Simulation summary

compound  space group  system  method  remark  surface energy [J/m2]
(001) BiPd2Te3 surface  P2_1  -  r²SCAN  -  0.32
(100) Cu2VO5 surface  P2_1/c  -  r2SCAN+U+rVV10  -  0.68
(201) LaPdSb2 surface  P4/nmm  -  r2SCAN+rVV10  -  1.00
(331) Sc2PdAl surface  Fm-3m  -  r²SCAN  -  1.34
(131) Li2RuO3 surface  C2/m  -  r²SCAN  -  1.02
Ba3Nb5O15  P4/mbm  (001) surface  r²SCAN  -  1.04
CdSnBi2  I-42d  (312) surface  r²SCAN  -  0.37
Mn3Al2B2  Cmmm  (010) surface  r²SCAN  -  1.80
(100) SrPt2Zn4 surface  P4_2/mnm  -  r²SCAN  -  0.99
(110) ZnSO4 surface  F-43m  -  r²SCAN  -  0.31
(116) TiGa2 surface  I4_1/amd  -  r²SCAN  -  1.26
(001) AgAuS surface  P2_1/m  -  r²SCAN  perhaps lowered by a distortion  0.47